First-principles data

## La$_2$Ni$_4$AlSi$_3$ [No. 115]
r2SCAN meta-GGA results
average interband ε₂ between 800 and 2500 nm: 30

## Sc4Pt2CuAu [R-3m]
r2SCAN meta-GGA results
average interband ε₂ between 800 and 2500 nm: 26

## Y2ScPt9 [P4/mmm]
r2SCAN meta-GGA results
average interband ε₂ between 800 and 2500 nm: 18

## DyScSb [No. 129]
r2SCAN+rVV10 results
average interband ε₂ between 800 and 2500 nm: 18

## ScTa2Ru [Immm]
r2SCAN meta-GGA results
average interband ε₂ between 800 and 2500 nm: 29

## LaCuGeN [P4/nmm]
r2SCAN meta-GGA results
average interband ε₂ between 800 and 2500 nm: 8.8

## bismuth monophosphide [No. 12]
r2SCAN+rVV10 results
average interband ε₂ between 800 and 2500 nm: 13

## YZrRh [Pnma]
r2SCAN meta-GGA results
average interband ε₂ between 800 and 2500 nm: 32